Computed values

With HSE06 on r2SCAN+rVV10 geometries, we obtain for polar orthorhombic (Pca21) HfO2 with Si on 6.25% of the cation sites (stress-free, one quasi-random Hf30Si2O64 cell, uniform polarization reversal with oxygen crossing the cation planes, through Pbcm) (remark: not checked against measurements) a transition-state energy for polarization switching, relative to the initial polar state of 215.5 meV per formula unit. With ωB97X-D3(BJ), we obtain for gaseous GeO(OH)⁻ (singlet, anion of: hydroxooxogermanium) a zero-point vibrational energy (ZPVE) of 0.427 eV. With PBE0-D3(BJ), we obtain for the gas-phase reaction CuEt → CuH + C2H4 a modulus of the imaginary harmonic frequency of the transition structure of 1146 1/cm, an internuclear distance of the partially broken C-H bond in the activated complex of 1.581 Å, an internuclear distance of the partially broken Cu-C bond in the activated complex of 1.951 Å and a transition-state Cu-H bond length (bond being formed) of 1.603 Å. Calculations on the reaction O-H* + SiMe2(NMe2)2 → O-SiMe2(NMe2)* + HNMe2 (with further changes of bonds; SiMe2(NMe2)2 = bis(dimethylamino)dimethylsilane) on a-WO₃ surface (4.1 OH nm⁻²) representing the native oxide of tungsten (1.46 nm² cell, gas at 10 Pa) with transition-state theory on HSE06-D3(BJ)//r2SCAN+rVV10 (remark: r2SCAN+rVV10 missed its lab check on sticking probabilities; a lower path may exist; one patch of a glass that a learned potential made; other bonds change too; the saddle may be that of another motion) yield a log10 of the net rate per site in s⁻¹ at 150 °C, ignoring competing reactions of 4.3, a log10 of the net rate per site in s⁻¹ at 250 °C, ignoring competing reactions of 4.3, a log10 of the net rate per site in s⁻¹ at 350 °C, ignoring competing reactions of 4.2 and a log10 of the net rate per site in s⁻¹ at 450 °C, ignoring competing reactions of 4.2. Calculations on an O atom (bonded to 4 Zn; 3.72 Å from the defect) at interstitial H (charge -1; as a hydroxyl; nearest metals Zn at 2.4 Å, Zn at 2.4 Å, In at 2.6 Å, Zn at 2.7 Å and Zn at 2.7 Å) in amorphous In-Ga-Zn-O (In:Ga:Zn = 1:3:6) with HSE06 on r2SCAN geometries (remark: such values missed their lab check; a learned potential made the glass; metals trap two of the electrons, and in HSE06 such forms are almost never as stable as charge +1) yield a ¹⁷O quadrupolar coupling constant C_Q of 2.90 MHz. With RPBE + defect scattering theory, we obtain for off-center B on Ni's site in Ni2Si (space group Pnma) (the 4c Ni site whose nearest neighbor is Si at 2.29 Å) (remark: not checked against measurements; a host atom left its site as it relaxed; another form has nearly the same energy) a direction-averaged residual resistivity per atomic percent in the dilute limit of 29.8 μΩ cm per at.%. Calculations on calcium- and hafnium-codoped wurtzite AlN, with 25% and 25% of cation sites occupied, respectively (stress-free, one quasi-random Al24Ca12Hf12N48 cell) with DFT-LDA yield a longitudinal bulk acoustic wave velocity along the c axis, open circuit of 6.03 km s⁻¹. With transition-state theory on rev-vdW-DF2//r2SCAN+rVV10, we obtain for the reaction [C5H6O2]H* + MoO2Cl2 → [C5H6O2]MoOCl2(OH)* at a full inhibitor layer of acetylacetone (enol) (bound by Hacac → C5H7O2* + ½ H2; 2.5 per nm²) on bare Ru(0001) (1.57 nm² cell, gas at 10 Pa) (remark: not checked against measurements; the product can fall back, so it assumes a further step that takes 1 s; with estimated vibrations) a log10 of the net rate per site in s⁻¹ at 250 °C, ignoring competing reactions of 3.9, a log10 of the net rate per site in s⁻¹ at 400 °C, ignoring competing reactions of 0.2 and a log10 of the net rate per site in s⁻¹ at 550 °C, ignoring competing reactions of -2.2. Calculations on tetrakis(tert-butoxo)hafnium adsorbed on bare W(110) slab (1.48 nm² cell, gas at 10 Pa) with transition-state theory on optB88-vdW//r2SCAN+rVV10 (remark: not checked against measurements) yield a base-10 logarithm of the equilibrium fractional coverage of the intact adsorbate at 250 °C, without reactions of 0.0. Calculations on a C atom (in C6H18HfN3; bonded to 3 H and C; one of 2 alike) of the adsorbed product of the step O-Hf(NEtMe)3* + NH3 → O-Hf(NH2)(NEtMe)2* + HNEtMe (earlier: Hf(NEtMe)4 binds at O-H and loses NEtMe as HNEtMe) on α-cristobalite SiO2(101) with 4.9 single silanols per nm² (coverage 0.61 per nm²) with PBEsol ΔSCF on r2SCAN+rVV10 geometries (remark: not checked against measurements; the product may have lower forms) yield a ΔBE(C 1s) vs. C bonded to 3 H and 1 C in Hf(NEtMe)4(g) of -0.35 eV. With ωB97X-D3(BJ), we obtain for gaseous Si(iBu)F2 (name: difluoro(isobutyl)silicon) a Si–C distance (center to ligand) of 1.877 Å, a Si–F distance (center to ligand) of 1.607 Å, a narrowest C–Si–F angle of 107 degrees, a largest C–Si–F bond angle of 109 degrees and a F–Si–F angle of 105 degrees. With optB88-vdW//rev-vdW-DF2, we obtain for N₂H₄* + Cl* → NH₂NH* + HCl* on Mo(110) (5.3 Cl/nm² precoverage) (1.12 nm² cell) (remark: the same calculation in rev-vdW-DF2 missed its lab check on clean surfaces' barriers; an adsorbed state may be short-lived; the layer rearranges into a higher form than its reference, and a lower one may exist) an Ea of the reverse step, with the products adsorbed apart as the reference of 0.51 eV.